DFT results

Compound	Space group	System	Functional	Remark	Workfunction [eV]
PdNiSn2(10-10) slab	P-3m1	10.4 Å thick film	BEEF-vdW	-	4.51
MgRu2Al3(101) slab	P4/mmm	11.7 Å thick film	HSE06 hybrid DFT	-	3.77
GdB2	-	film with its surfaces parallel to the (11-20) planes, approximately 8 Å thick	DFT (PBEsol)	-	2.89
Ca6AuSb2(10-10) slab	P-62m	21.3 Å thick film	HISS	doubtful	2.71
LaCr2P2(101) slab	I4/mmm	3.6 Å thick film	rev-vdW-DF2	-	4.42
Nb2VSe4	C2/m	(010) surface, 8.6 Å film	DFT (PBEsol)	not the ground state	4.50
Zr2NbCN2(11-20) slab	P-3m1	9.6 Å thick film	r2SCAN+SOC	-	2.86
PdZn5	Amm2	(110) surface, 4.6 Å film	rev-vdW-DF2	-	4.67